Calculated properties

Formula & Symmetry & Case & Functional & Remark & Calculated electronic band gap [eV] & lab value \\
\hline
2H-Si$_{0.5}$Ge$_{0.5}$ & - & under biaxial strain of +3% in the (0001) plane & SCAN & - & 0.27 & Si0.5Ge0.5 (alloy, amorphous): optical gap 1.43 eV (film, hydrogenated a-Si,Ge:H, about 50 at.% Ge, magnetron sputtered, Tauc plot) \\
Cs4Ti2S5 & Cm & - & GGA-PBEsol & doubtful & 0.53 & - \\